Compound; Symmetry; System; Method; Remark; Result
TiCoAl(001); Cmcm, #63; d_slab = 4.0 Å; mBEEF; doubtful: it includes the strain energy of another functional's geometry; surface formation energy 2.12 J/m2
La2Pd4InGe3; P-4m2; neutral O interstitial, 30-atom cell, from the pure elements; BLYP; doubtful: it includes the strain energy of another functional's geometry; E_form -2.29 eV
Ta2CrS6; C2/m, #12; neutral S vacancy (next to 1 Cr and 2 Ta), cell size N_atoms = 36; HSE06 hybrid DFT; -; "DOS near E_F (about ±0.4 eV) 0.106 states/eV per atom; DOS spin polarization near E_F -74.97 %; total magnetization of the cell 8.002 μ_B; largest atomic spin magnetic moment 2.871 μ_B"
TaNb4Ge3; C2/c, #15; neutral Nb on the Ge site (next to 8 Nb and 2 Ta), cell size N_atoms = 32; HSE06 hybrid DFT; -; DOS near E_F (about ±0.4 eV) 0.460 states/eV per atom
CrNi5; P4/mmm, #123; -; MEAM (force field); -; "polycrystalline shear modulus in the Voigt-Reuss-Hill approximation 82.16 GPa; E_Hill 214.8 GPa; elastic stiffness c11 324.6 GPa; elastic stiffness c12 79.86 GPa; elastic stiffness c13 153.1 GPa; elastic stiffness c33 246.4 GPa"
Ta6WMo5; Immm; -; HSE06 hybrid DFT; -; DOS near E_F (about ±0.4 eV) 0.646 states/eV per atom
Mg3Zr3Sc; Cmcm; -; PET-MAD-S 1.6 (machine-learned potential); -; V/N 23.3 Å^3/atom
SrMgZn2F8; Cmmm; -; r2SCAN+D3(BJ); -; CBM effective mass 0.53 m_0
Cs5CuBi2; R-3m, #166; neutral Bi on the Cu site, 32-atom cell, chemical potentials of the pure elements; SevenNet-0+D3(BJ) (machine-learned potential); -; E_form -0.91 eV
RuCo2Pt2Al5; Amm2, #38; -; r2SCAN+rVV10; -; DOS near E_F (about ±0.4 eV) 0.338 states/eV per atom
TiMo3Se8; Pmm2; Sb substituting for Se (site 3 of 4), 1 in 16; r2SCAN meta-GGA; doubtful: it includes the strain energy of another functional's geometry; substitution energy 2.07 eV
IrB; P-6m2; (11-20) surface, 10.6 Å film; DFT (PBEsol); -; surface formation energy 2.55 J/m2
chromium antimony trisulfide(001); Pnma, #62; d_slab = 12.5 Å; HSE06 hybrid DFT; -; EA 4.09 eV
HfTiCrIr; I4/mmm, #139; -; PBEsol+SOC; -; "DOS near E_F (about ±0.4 eV) 0.809 states/eV per atom; largest atomic spin magnetic moment 1.034 μ_B; highest atom-resolved orbital moment m_L in absolute value 0.022 μ_B"
La6In2Al; P31m, #157; neutral Al on the In site, cell size N_atoms = 27; r2SCAN meta-GGA; -; DOS near E_F (about ±0.4 eV) 1.183 states/eV per atom
RbIn4; I4/mmm; neutral In vacancy (4-fold site), 25-atom cell, In-rich; DFT (PBEsol); -; E_form 1.02 eV
W4CoCuAl10; P4/mmm; -; DFT (PBEsol); -; "DOS near E_F (about ±0.4 eV) 0.352 states/eV per atom; DOS spin polarization near E_F -36.78 %; largest atomic spin magnetic moment 1.228 μ_B"
alpha-titanium trichloride; -; free-standing 2D crystal, 1-layer slab; rev-vdW-DF2; -; "average nearest-neighbor distance 2.414 Å; vertical distance between the top and bottom atoms 2.817 Å; a-axis length 5.961 Å"
K2MnHgCl6; P-1, #2; -; PBEsol+DMFT; not the ground state; "largest local d moment surviving at long times in the paramagnet 4.853 μ_B; maximum instantaneous local moment of a d shell 4.867 μ_B"
TiCu3O4(010); Cm, #8; d_slab = 4.4 Å; DFT (PBEsol); -; DOS near E_F (about ±0.2 eV) 0.653 states/eV per atom
Sc3Co2Ga; P4/mmm, #123; substitutional Ni on the Co site, 1 of 8 replaced; DFT (PBEsol); -; "DOS near E_F (about ±0.4 eV) 0.590 states/eV per atom; DOS spin polarization near E_F 6.16 %; total magnetization of the cell 2.176 μ_B; largest atomic spin magnetic moment 0.606 μ_B"
Ti3Au3Zn3Al2Ga; P-1; -; PET-OMAD-S (machine-learned potential); -; bulk modulus 124 GPa
Cs2NiPdC4N4Br2; I4/mmm, #139; -; DFT-LDA; -; magnetic moment 0.14 μB/atom
rhombohedral lithium niobate; R3c, #161; substitutional As on the Li site, 1 of 8 replaced; r2SCAN+D3(BJ); doubtful: the moment doesn't fit the electron count, so bands are partly filled on this k-mesh; "total magnetization of the cell 0.741 μ_B; largest atomic spin magnetic moment 0.138 μ_B"
BaAl4O7; P63/m, #176; -; DFT (PBEsol); -; static dielectric constant κ 9.3
Zn6S3Se2Te; Cm; neutral Zn vacancy (next to 1 S, 1 Se and 2 Te), 36-atom cell; r2SCAN0+SOC; -; "calculated maximum bandgap in the neighbourhood of the Fermi energy 2.146 eV; calculated energy gap between occupied and unoccupied states 2.146 eV"
Hf2NbGa(110); P4/mmm, #123; d_slab = 7.3 Å; DFT (PBEsol); -; vacuum work function 4.47 eV
ZrTi2Ru3; P4/mmm, #123; -; DFT (PBEsol); -; bulk modulus 220 GPa
Ta4Mo; -; (001)-oriented film, ~8 Å slab cut parallel to {100} of the cubic parent structure, with V occupying the outermost Ta sites; DFT (PBEsol); -; DOS near E_F (about ±0.2 eV) 1.031 states/eV per atom
ZrSnSe4; -; substitutional Ga on the Sn site in a sheet, doped with 25% gallium; HSE12s; -; vacuum work function 6.66 eV
LiH2N; -; substitutional Ni on the Li site in a sheet, doped with 12.5% nickel; HSE06 hybrid DFT; doubtful; EA 1.28 eV
In5P3As2; C2; -; EV93; -; orientationally averaged effective hole mass (harmonic average) 0.182 m_0